Simulation summary

Formula, Space group, System, Method, Remark, Result
"acetic acid adsorbed on hydroxylated wurtzite ZnO(0001), with 5.6 bridging OH per nm²", -, "coverage 0.92 per nm², intact", rev-vdW-DF2//r²SCAN+rVV10, "not checked against measurements; the slab has an unscreened polarization field; at best metastable, as a reacted form is lower in r2SCAN+rVV10; a bond of the surface opens", ΔE_ads (negative means binding) -1.13 eV
polar Pca2₁ phase of HfO2 with 9.38 cat.% Mn and compensating vacancies on 4.69% of O sites, -, "stress-free, one quasi-random Hf29Mn3O61 cell, lowest unconstrained path found for polarization reversal in 32 formula units", r²SCAN+rVV10, the polar phase is strongly distorted, transition-state volume per cation 33.32 Å^3; calculated band gap (at the transition state) 2.0 eV
diamond cubic Si, Fd-3m, "As on Si's site next to interstitial N, charge 0, Cs symmetry, local vibrational mode: the 2nd highest of 3", DFT-r2SCAN, -, "harmonic frequency ω 667 cm⁻¹; harmonic vibrational frequency (64-site supercell, single k-point) 676 cm⁻¹; harmonic frequency ω with nitrogen-15 substituted for the defect's nitrogen-14 atom 655 cm⁻¹; harmonic frequency with one ²⁸Si atom 1.73 Å from the defect's N replaced by ³⁰Si 660 cm⁻¹"
"freestanding HfO2 membrane with (001) faces and 6 cation layers, derived from the monoclinic P21/c polymorph", -, with 1 × (3 O replaced by 2 N) on each face per 26 Å² cell, r²SCAN+rVV10, not checked against measurements, "surface stress f along the 5.09 Å cell axis (f > 0 for tension) -0.35 N/m; transverse surface stress (90° to the 5.09 Å cell axis, tensile > 0) 5.19 N/m; unsigned shear surface stress along the cell's 5.09 Å side 4.77 N/m"
"Si:Hf0.5Zr0.5O2 in the antipolar Pbca phase, 6.25 cation% Si", -, "clamped to the polar phase's (001) plane at +1% biaxial strain, in its own lowest orientation, one quasi-random Hf15Zr15Si2O64 cell", DFT-PBEsol, not checked against measurements, relative energy ΔE (vs. monoclinic film) 88.4 meV per formula unit
Br⁻ production by DEA to gas-phase BBr3(CO) with BBr2(CO) as the neutral fragment, -, -, B2GP-PLYP-D3(BJ)//ωB97X-D3(BJ), not checked against measurements, thermochemical threshold at 0 K -0.53 eV
clean Rh(111), -, "C atom (in C5O5W; bonded to O and W, and to Rh of the surface; one of 2 alike) of the adsorbed product of the step W(CO)5* → W(CO)4* + CO* (earlier: W(CO)6 dissociates at its bond to CO), coverage 1.01 per nm²", RPBE ΔSCF on r²SCAN+rVV10 geometries, "its lab check passed, but had no case like this; the product may have lower forms", binding energy Eb of the carbon 1s level with respect to the Fermi energy after calibration to one experimental line 285.27 eV
underdense amorphous InGaZnO4 of density 5.24 g/cm³, -, "O atom (bonded to 1 In, 1 Ga and 2 Zn; 2.79 Å from the defect) at an O vacancy holding one H (charge +1; as H on metal; the missing O was bonded to 1 In, 1 Ga and 1 Zn; nearest metals Zn at 1.9 Å, In at 2.2 Å, Zn at 2.7 Å, Ga at 2.9 Å and In at 3.2 Å)", DFT-r2SCAN, "such values missed their lab check; a learned potential made the glass; the sign means little, as η is near 1", ¹⁷O quadrupole coupling constant (C_Q) 2.52 MHz; electric field gradient asymmetry parameter 0.92
aqueous equilibrium [In(H2O)6]³⁺ + C6H6NO6³⁻ ⇌ [In(C6H6NO6)(H2O)3] + 3 H2O, -, "ligand, in any protonation state: nitrilotriacetate", r²SCAN-D4/SMD//B3LYP-D4 with no outer waters, the same calculation in ωB97M-V/SMD missed its lab check; the method's mean absolute error on like measurements is 8.8 log units, log10 of the stability constant at 25 °C 43.8
monoclinic Al7InN8, "Cm, no. 8", "Zr at the In position (Zr_In), an ordered alloy", r²SCAN with HSE06 band edges + a polaron self-interaction correction, such peaks were too low in GaN; this method missed its lab check on levels, "Eem (radiative h⁺ capture, initial charge 0) 3.50 eV"
β-Si3N4(0001) with 6.0 OH/nm² and 6.0 NH/nm², -, "RuO4 adsorbed, 1.50 nm² cell, gas at 10 Pa", transition-state theory on optB88-vdW//r²SCAN+rVV10, not checked against measurements; the slab has a lower form, "log10 of the equilibrium fractional coverage of the molecular (non-dissociated) precursor state at 250 °C, ignoring its reactions -7.7"
quartz (SiO2), "P3_221, no. 154", "P at the Si position adjacent to Mg at the Si position (P_Si–Mg_Si), charge 0, spin 1/2, about C1 symmetry, nucleus: O with 1 Si at 1.58 Å and 1 Mg at 1.86 Å, 2.81 Å from the atom with the most spin", DFT-HSE06, "HSE06, which gave the structure, may spread the hole too far", smallest-magnitude principal value of the ¹⁷O hyperfine tensor 3.62 MHz; intermediate-magnitude principal value of the ¹⁷O hyperfine tensor 4.01 MHz; ¹⁷O HFC principal value Aii (greatest in magnitude) -63.3 MHz; core contribution to the ¹⁷O Fermi contact term 18.7 MHz
reactant complex of the gas-phase abstraction Ir(EtCp)(chd) + OH → Ir(cyclo[C(CHCH3)CHCHCHCH])(chd) + H2O, -, "doublet; chd: 1,3-cyclohexadiene", PW6B95-D3(BJ)//ωB97X-D3(BJ), not checked against measurements, ΔH_298 with respect to the isolated reactants -64.2 kJ mol⁻¹
C49 HfSi2, "Cmcm, no. 63", -, DFT-PBEsol, not checked against measurements, EPC constant λ 0.223; a-axis transport EPC constant 0.219; b-axis transport EPC constant 0.223; transport electron-phonon coupling constant λtr along c 0.216; ωln (log-averaged phonon frequency) 23.8 meV
AlSb, F-43m, interstitial Ti, r²SCAN+rVV10, the spin is unsure; a lower state may be missing, "number of singly occupied orbitals in the +2 charge state 2; number of singly occupied orbitals in the +1 charge state 3; number of singly occupied orbitals in the 0 charge state 2; m_loc(Ti), q = +2, PAW-sphere projection 1.47 μB; m_loc(Ti), q = +1, PAW-sphere projection 1.83 μB; m_loc(Ti), q = 0, PAW-sphere projection 1.45 μB"
4H-SiC, "P6_3mc, no. 186", "O at the C position adjacent to B at the C position (O_C–B_C), 4H polytype, charge -1, on the C site with 4 Si at 1.89 Å, atom: Si with 2 C at 1.88 to 1.89 Å and 1 B at 1.99 Å, 2.0 Å from the defect", HSE06 ΔSCF on r²SCAN geometries, such values missed their lab check; the frozen core may make Si's shifts 10 to 20% too large, Si 2p core-level shift relative to the same site in the perfect crystal -1.59 eV; Si 2p XPS chemical shift vs. the mean of all silicon sites in the defect-free crystal -1.57 eV
La on Al's site in a stack of amorphous Al2O3 between Mo(110) electrodes, -, "2.7 Å from the electrode's outer plane at interface 1, at a site bonded to 4 O, 8.9×10¹³ per cm²", DFT-r2SCAN, one site in one model; includes a wider rearrangement of the stack; not checked against measurements, formation energy at the electrode's Fermi level (against double hcp La and fcc Al) -0.39 eV
orthorhombic Pca2_1 ZrO2 with Y and Si on 6.25% and 3.12% of the cation sites and compensating V_O on 1.56% of the O sites, -, "stress-free, one quasi-random Zr29Y2SiO63 cell, single domain, axis 1 the long one and 3 along the polarization as counted from fluorite", DFT-r2SCAN, not checked against measurements, second-order elastic constant C44 69 GPa; second-order elastic constant C55 61 GPa; second-order elastic constant C66 98 GPa
amorphous In2O3, -, "In atom (neighbours O at 2.17, 2.18, 2.20, 2.24 and 2.26 Å; nearest metal In at 3.17 Å; 1.98 Å from the defect) at an O vacancy (charge +1; the missing O was bonded to 3 In; nearest metals In at 1.9 Å, In at 2.0 Å, In at 2.9 Å, In at 3.6 Å and In at 3.7 Å)", LAK on r²SCAN geometries, not checked against measurements; a learned potential made the glass; it may ionize in a larger cell; the isotropic part lacks core polarization; this form is never the stable one in HSE06, ¹¹⁵In hyperfine tensor average (Axx + Ayy + Azz)/3 1306 MHz; ¹¹⁵In hyperfine coupling tensor principal component (smallest in magnitude) 1263 MHz; intermediate-magnitude principal value of the ¹¹⁵In hyperfine tensor 1267 MHz; ¹¹⁵In A-tensor principal value (largest by absolute value) 1388 MHz
decomposition of surface-bound SiH4 to surface-bound SiH3 and H on Ru(0001) with 11.8 coadsorbed Si atoms per nm², -, 1.02 nm² cell, optB88-vdW//rev-vdW-DF2, the same calculation in rev-vdW-DF2 missed its lab check on clean surfaces' barriers; the layer has a lower arrangement that the search missed, TS energy vs. gas-phase reactant 0.03 eV
transition state of the gas-phase oxidative addition Rh(acac) + CH3OH → RhH(CH3O)(acac), -, singlet path; acac: acetylacetonate, ωB97X-D3(BJ), -, d(O–H) of the breaking bond 1.37 Å; Mayer bond order of the breaking O–H bond 0.35; incipient Rh–O bond distance 2.04 Å; Mayer bond order (MBO) of the Rh–O bond being formed 0.48; incipient Rh–H bond distance 1.57 Å; Mayer bond order (MBO) of the Rh–H bond being formed 0.65
gas-phase elimination of atomic fluorine from CF3NF2⁺ yielding NF2CF2⁺, -, parent molecule: pentafluoromethylamine, ωB97M-V//ωB97X-D3(BJ), not checked against measurements, dissociation energy (T = 0 K) 2.78 eV
amorphous indium-zinc oxide (1:5 In:Zn), -, "Zn atom (bonded to 4 O; 2.59 Å from the defect) (the lower in coupling of 2 such) at interstitial H (charge -1; as a hydroxyl; nearest metals Zn at 2.3 Å, Zn at 2.3 Å, In at 2.5 Å, Zn at 2.6 Å and Zn at 2.6 Å)", DFT-r2SCAN, "such values missed their lab check; a learned potential made the glass; it may ionize in a larger cell; metals trap two of the electrons, and in HSE06 such forms are almost never as stable as charge +1; includes a lasting rearrangement of the glass", zinc-67 quadrupolar coupling C_Q -17.3 MHz; electric field gradient asymmetry parameter 0.11
α-GaN, -, "B interstitial (B_i), charge +3, no free-carrier scattering, averaged over directions", r²SCAN + T-matrix and Boltzmann transport, this method missed its lab check on dopants that give free carriers; the defect's scattering is probably a little low, phonon thermal conductivity at 300 K and a defect density of 1 × 10¹⁷ cm⁻³ 239 W m-1 K-1; lattice thermal conductivity at 300 K for a defect concentration of 1 × 10¹⁸ cm⁻³ 224 W m-1 K-1; lattice thermal conductivity at 300 K for a defect concentration of 1 × 10¹⁹ cm⁻³ 162 W m-1 K-1; phonon thermal conductivity at 300 K and a defect density of 1 × 10²⁰ cm⁻³ 69.0 W m-1 K-1
fluorine-terminated (110) face of rutile TiO2 with 5.2 bridging and 5.2 singly coordinated F per nm², -, "etch step *TiF2 + *O + HF(g) + HF(g) → *TiF2-F + *O-H + HF(g) (HF splitting its H-F bond over TiF2 and O, with a second HF as the proton's relay), at a site where one Ti atom starts bonded to O at 1.86, O at 1.90, O at 1.90, O at 2.02, F at 1.97, F at 1.97 Å, 1.15 nm² cell", r²SCAN+rVV10, "not checked against measurements; a better way to the gas may need less; sensitive to the slab's thickness; the surface is metastable, as it has a lower form", "Ea,overall (largest rise from any state to a later one, incl. desorption) 1.12 eV"
Hf0.5Zr0.5O2 (Pca2₁) doped with Ce at 12.5% of the cation sublattice, -, "stress-free, one quasi-random Hf14Zr14Ce4O64 cell", DFT (LDA), not checked against measurements, calculated band gap (counting any defect levels) 2.1 eV
oxygen vacancy near the interface between amorphous Al2O3 and ZnO(11-20), -, "0.5 Å into the ZnO from interface 1, total charge +1, reaction: H in the O vacancy → the vacancy + H on a nearby anion", r²SCAN + harmonic transition-state theory, one path at one site in one model; only H's modes are counted; no tunnelling; not checked against measurements, KIE (kH/kD) of the forward reaction at 125 °C 1.5; KIE (kH/kD) of the forward reaction at 400 °C 1.4; hydrogen/deuterium rate ratio of the back reaction at 125 °C 4.8; hydrogen/deuterium rate ratio of the back reaction at 400 °C 2.6
Cu, Fm-3m, "Mo-Cl pair (Mo on Cu's site and Cl on Cu's site), 108-site supercell, 2.44 Å apart, on lattice sites 2.53 Å apart, sharing 4 host neighbours", DFT-r2SCAN, -, closest Cl-Cu contact 2.55 Å; off-centre shift of chlorine relative to its lattice site 0.07 Å
gas-phase electron-impact dissociative ionization MoF5(NH2) + e⁻ → F⁺ + MoF4(NH2) + 2e⁻, -, -, ωB97M-V//ωB97X-D3(BJ), not checked against measurements, thermochemical threshold at 0 K 20.46 eV
interstitial C near SiO2 on the (0001) and (000-1) faces of 4H-SiC, -, "0.9 Å into the amorphous SiO2 from interface 2, the C face, (000-1), of 4H-SiC against SiO2, bonded to 2 O + 1 Si at charge +1, bonded to 2 O + 2 Si at charge -2, Fermi level at the VBM of 4H-SiC, against graphite", DFT-HSE06, one site in one model; includes a wider rearrangement of the stack; the defect moves or rebonds away from this site; its depth differs with its charge; not checked against measurements, E^f (q = -1) 5.62 eV
interstitial-type H defect near the boundary of non-crystalline Al2O3 on non-crystalline In3GaZn2O8, -, "5.8 Å into the amorphous Al2O3 from interface 1, bonded to 1 O at charge +1, bonded to 2 Al at charge -1", TASK, one site in one model; its depth differs with its charge; the same calculation in HSE06 missed its lab check, "Hubbard U of the defect level, U_eff, with q = 0 as the middle charge state -3.30 eV"
rhombohedral Al2O3, "R-3c, no. 167", "corundum-type structure, in biaxial tension in (11-20), equal strains in the plane, free along its normal", DFT-r2SCAN, past the first instability in r2SCAN, effective elastic constant of the slowest sound wave at a biaxial strain of 10% -347.3 GPa